Computed values

According to collision theory for hard spheres 5 Å across, ReCl5 + AlI3 → ReCl4I + AlClI2 (gas-phase ligand exchange) (remark: not checked against measurements; no saddle was found, and the real rate may be far lower) has a log10 of an upper limit on the rate constant (cm³ molecule⁻¹ s⁻¹) at 100 °C in the high-pressure limit of -9.8, a log10 of an upper limit on the rate constant (cm³ molecule⁻¹ s⁻¹) at 200 °C in the high-pressure limit of -9.7, a log10 of an upper limit on the rate constant (cm³ molecule⁻¹ s⁻¹) at 300 °C in the high-pressure limit of -9.7 and a log10 of an upper limit on the rate constant (cm³ molecule⁻¹ s⁻¹) at 400 °C in the high-pressure limit of -9.7.

According to collision-limit rate theory on PW6B95-D3(BJ)//ωB97X-D3(BJ), the gas-phase reaction Sc(OH)Cl2 + H2O → Sc(OH)2Cl + HCl (remark: the same calculation in ωB97M-V missed its lab check on rates; no saddle was found, and the real rate may be far lower; the pair may be trapped as a complex) has a log10 of an upper limit on the rate constant (cm³ molecule⁻¹ s⁻¹) at 100 °C in the high-pressure limit of -14.5, a log10 of an upper limit on the rate constant (cm³ molecule⁻¹ s⁻¹) at 200 °C in the high-pressure limit of -13.3, a log10 of an upper limit on the rate constant (cm³ molecule⁻¹ s⁻¹) at 300 °C in the high-pressure limit of -12.5 and a log10 of an upper limit on the rate constant (cm³ molecule⁻¹ s⁻¹) at 400 °C in the high-pressure limit of -11.9.

According to collision-limit rate theory on PW6B95-D3(BJ)//ωB97X-D3(BJ), the gas-phase insertion reaction of SiF2 with ScBr3 giving Sc(SiBrF2)Br2 (remark: the same calculation in ωB97M-V missed its lab check on rates; no saddle was found, and the real rate may be far lower; a species has a lower isomer; one step's saddle wasn't found in DFT; may be far slower at low pressure; the bond is only partly broken in the product) has a log10 of an upper limit on the rate constant (cm³ molecule⁻¹ s⁻¹) at 100 °C in the high-pressure limit of -9.5, a log10 of an upper limit on the rate constant (cm³ molecule⁻¹ s⁻¹) at 200 °C in the high-pressure limit of -9.5, a log10 of an upper limit on the rate constant (cm³ molecule⁻¹ s⁻¹) at 300 °C in the high-pressure limit of -9.4 and a log10 of an upper limit on the rate constant (cm³ molecule⁻¹ s⁻¹) at 400 °C in the high-pressure limit of -9.4.

At the collision-limit rate theory on PW6B95-D3(BJ)//ωB97X-D3(BJ) level, TaH2F3 + BH3 → TaH3F2 + BH2F (gas-phase ligand exchange) (remark: not checked against measurements; no saddle was found, and the real rate may be far lower; the pair may be trapped as a complex) shows a log10 of an upper limit on the rate constant (cm³ molecule⁻¹ s⁻¹) at 100 °C in the high-pressure limit of -10.9, a log10 of an upper limit on the rate constant (cm³ molecule⁻¹ s⁻¹) at 200 °C in the high-pressure limit of -10.4, a log10 of an upper limit on the rate constant (cm³ molecule⁻¹ s⁻¹) at 300 °C in the high-pressure limit of -10.1 and a log10 of an upper limit on the rate constant (cm³ molecule⁻¹ s⁻¹) at 400 °C in the high-pressure limit of -9.9.

At the collision-limit rate theory on CCSD(T)//ωB97X-D3(BJ) level, the gas-phase reaction CuCl + CH3CH2OH → Cu(CH3CH2O) + HCl (remark: the same calculation in ωB97M-V missed its lab check on rates; no saddle was found, and the real rate may be far lower; the pair may be trapped as a complex) shows a log10 of an upper limit on the rate constant (cm³ molecule⁻¹ s⁻¹) at 100 °C in the high-pressure limit of -25.9, a log10 of an upper limit on the rate constant (cm³ molecule⁻¹ s⁻¹) at 200 °C in the high-pressure limit of -22.4, a log10 of an upper limit on the rate constant (cm³ molecule⁻¹ s⁻¹) at 300 °C in the high-pressure limit of -20.1 and a log10 of an upper limit on the rate constant (cm³ molecule⁻¹ s⁻¹) at 400 °C in the high-pressure limit of -18.5.

At the collision-limit rate theory on PW6B95-D3(BJ)//ωB97X-D3(BJ) level, the gas-phase ligand exchange ScH2Br + AlH3 → ScH3 + AlH2Br (remark: not checked against measurements; no saddle was found, and the real rate may be far lower; the pair may be trapped as a complex) shows a log10 of an upper limit on the rate constant (cm³ molecule⁻¹ s⁻¹) at 100 °C in the high-pressure limit of -19.5, a log10 of an upper limit on the rate constant (cm³ molecule⁻¹ s⁻¹) at 200 °C in the high-pressure limit of -17.4, a log10 of an upper limit on the rate constant (cm³ molecule⁻¹ s⁻¹) at 300 °C in the high-pressure limit of -15.9 and a log10 of an upper limit on the rate constant (cm³ molecule⁻¹ s⁻¹) at 400 °C in the high-pressure limit of -14.9.

At the collision theory for hard spheres 5 Å across level, Ru(CO)4 + GeH4 → RuH(GeH3)(CO)4 (gas phase, oxidative addition) (remark: not checked against measurements; no saddle was found, and the real rate may be far lower; may be far slower at low pressure) shows a log10 of an upper limit on the rate constant (cm³ molecule⁻¹ s⁻¹) at 100 °C in the high-pressure limit of -9.5, a log10 of an upper limit on the rate constant (cm³ molecule⁻¹ s⁻¹) at 200 °C in the high-pressure limit of -9.5, a log10 of an upper limit on the rate constant (cm³ molecule⁻¹ s⁻¹) at 300 °C in the high-pressure limit of -9.4 and a log10 of an upper limit on the rate constant (cm³ molecule⁻¹ s⁻¹) at 400 °C in the high-pressure limit of -9.4.

At the collision-limit rate theory on PW6B95-D3(BJ)//ωB97X-D3(BJ) level, the gas-phase ligand exchange TaH2F3 + AlH3 → TaH3F2 + AlH2F (remark: not checked against measurements; no saddle was found, and the real rate may be far lower; the pair may be trapped as a complex) shows a log10 of an upper limit on the rate constant (cm³ molecule⁻¹ s⁻¹) at 100 °C in the high-pressure limit of -9.4, a log10 of an upper limit on the rate constant (cm³ molecule⁻¹ s⁻¹) at 200 °C in the high-pressure limit of -9.3, a log10 of an upper limit on the rate constant (cm³ molecule⁻¹ s⁻¹) at 300 °C in the high-pressure limit of -9.3 and a log10 of an upper limit on the rate constant (cm³ molecule⁻¹ s⁻¹) at 400 °C in the high-pressure limit of -9.2.

At the collision-limit rate theory on PBE0-D3(BJ)//ωB97X-D3(BJ) level, the gas-phase metathesis PtCl2(CO)2 + Al(N(CH3)2)3 → Pt(N(CH3)2)Cl(CO)2 + Al(N(CH3)2)2Cl (remark: not checked against measurements; no saddle was found, and the real rate may be far lower; one step's saddle wasn't found in DFT; the pair may be trapped as a complex) shows a log10 of an upper limit on the rate constant (cm³ molecule⁻¹ s⁻¹) at 100 °C in the high-pressure limit of -9.7, a log10 of an upper limit on the rate constant (cm³ molecule⁻¹ s⁻¹) at 200 °C in the high-pressure limit of -9.7, a log10 of an upper limit on the rate constant (cm³ molecule⁻¹ s⁻¹) at 300 °C in the high-pressure limit of -9.7 and a log10 of an upper limit on the rate constant (cm³ molecule⁻¹ s⁻¹) at 400 °C in the high-pressure limit of -9.6.

According to collision-limit rate theory on PW6B95-D3(BJ)//ωB97X-D3(BJ), the protonolysis channel of the gas-phase Al(CH3)2Cl + (CH3)3CNH2 reaction leading to Al((CH3)3CNH)(CH3)2 + HCl (remark: the same calculation in ωB97M-V missed its lab check on rates; no saddle was found, and the real rate may be far lower) has a log10 of an upper limit on the rate constant (cm³ molecule⁻¹ s⁻¹) at 100 °C in the high-pressure limit of -22.0, a log10 of an upper limit on the rate constant (cm³ molecule⁻¹ s⁻¹) at 200 °C in the high-pressure limit of -19.7, a log10 of an upper limit on the rate constant (cm³ molecule⁻¹ s⁻¹) at 300 °C in the high-pressure limit of -18.2 and a log10 of an upper limit on the rate constant (cm³ molecule⁻¹ s⁻¹) at 400 °C in the high-pressure limit of -17.1.

At the collision-limit rate theory on PW6B95-D3(BJ)//ωB97X-D3(BJ) level, Hf(CH3)2Cl2 + Al(CH3)3 → Hf(CH3)3Cl + Al(CH3)2Cl (gas-phase ligand exchange) (remark: not checked against measurements; no saddle was found, and the real rate may be far lower; a second search found a slower path, over a saddle) shows a log10 of an upper limit on the rate constant (cm³ molecule⁻¹ s⁻¹) at 100 °C in the high-pressure limit of -13.7, a log10 of an upper limit on the rate constant (cm³ molecule⁻¹ s⁻¹) at 200 °C in the high-pressure limit of -12.6, a log10 of an upper limit on the rate constant (cm³ molecule⁻¹ s⁻¹) at 300 °C in the high-pressure limit of -11.8 and a log10 of an upper limit on the rate constant (cm³ molecule⁻¹ s⁻¹) at 400 °C in the high-pressure limit of -11.3.

According to collision theory for hard spheres 5 Å across, IrCl3 + Al(C2H5)3 → Ir(C2H5)Cl2 + Al(C2H5)2Cl (gas-phase ligand exchange) (remark: not checked against measurements; no saddle was found, and the real rate may be far lower) has a log10 of an upper limit on the rate constant (cm³ molecule⁻¹ s⁻¹) at 100 °C in the high-pressure limit of -9.6, a log10 of an upper limit on the rate constant (cm³ molecule⁻¹ s⁻¹) at 200 °C in the high-pressure limit of -9.6, a log10 of an upper limit on the rate constant (cm³ molecule⁻¹ s⁻¹) at 300 °C in the high-pressure limit of -9.5 and a log10 of an upper limit on the rate constant (cm³ molecule⁻¹ s⁻¹) at 400 °C in the high-pressure limit of -9.5.